First-principles data

Crystal; Space group; Theory; Remark; Result
cobalt monogermanide; Pnma; PBEsol; without LO-TO splitting; highest Γ-point phonon frequency 305 cm⁻¹
Ba3OS2Se2Si; Cm; PBEsol; -; K_0 38 GPa